Computed values

- C54-titanium disilicide, +2.4% uniaxial deformation along [100]: HSEsol lowest Γ-point phonon frequency excluding acoustic modes (imaginary reported as negative) 183.2 cm^-1
- TiGeO4 (Cmmm), on the lattice of HfGeO4: LDA lowest Γ-point phonon frequency excluding acoustic modes (imaginary reported as negative) -137.2 cm^-1
- tetragonal Ag2HfTi (P4mm): MACE-MPA-0 (machine-learned potential) lowest Γ-point phonon frequency excluding acoustic modes (imaginary reported as negative) 111.4 cm^-1
- TaCo2B2 (I4/mmm), -1.5% biaxial strain in the (110) plane: SevenNet-l3i5 (machine-learned potential) lowest Γ-point phonon frequency excluding acoustic modes (imaginary reported as negative) 141.7 cm^-1
- rhombohedral NaSbSe2 (R-3m): Hartree-Fock lowest Γ-point phonon frequency excluding acoustic modes (imaginary reported as negative) -150.3 cm^-1
- cubic CoNi7 (Fm-3m): r2SCAN lowest Γ-point phonon frequency excluding acoustic modes (imaginary reported as negative) 148.3 cm^-1
- monoclinic N2OTiZr (C2/m): r2SCAN lowest Γ-point phonon frequency excluding acoustic modes (imaginary reported as negative) 148.2 cm^-1
- BeCd2STe2 (P63mc): PET-OMat-S+D3(BJ) (machine-learned potential) lowest Γ-point phonon frequency excluding acoustic modes (imaginary reported as negative) 13.78 cm^-1
- CdZn3Se3Te (R3m), on the lattice of MgZn3Se3Te: r2SCAN lowest Γ-point phonon frequency excluding acoustic modes (imaginary reported as negative) 29.83 cm^-1
- AgInTe2 (I-42d), -2.4% biaxial strain in the (100) plane, other dimensions held: HSE06 lowest Γ-point phonon frequency excluding acoustic modes (imaginary reported as negative) 25.56 cm^-1
- monoclinic Cl6HgPt (C2/m), -3% uniaxial deformation along [001]: r2SCAN+D3(BJ) lowest Γ-point phonon frequency excluding acoustic modes (imaginary reported as negative) 46.91 cm^-1
- rock-salt scandium monosulfide, +1.2% uniaxial deformation along [110]: PET-OMat-S (machine-learned potential) lowest Γ-point phonon frequency excluding acoustic modes (imaginary reported as negative) 300.6 cm^-1